Crystal & System & Functional & Remark & net growth per cycle (GPC) of Rh at 200 °C [atoms/nm²] & net growth per cycle (GPC) of Rh at 300 °C [atoms/nm²] \\
\hline
thermal ALD of rhodium on Rh(111) with [RhCl(CO)$_2$]2 as the precursor and (CH$_3$)$_3$CNH$_2$ as the co-reactant & doses: 10 Pa for 2 s then 100 Pa for 10 s, with 5 s purges & a mean-field microkinetic model on RPBE//rev-vdW-DF2 (worse than guessing on published processes) & this model missed its lab check; the model has no sink for the precursor's carbon, so any that stays limits growth; unlimited, CVD-like growth from an endless supply of gas & 6.5 & 540 \\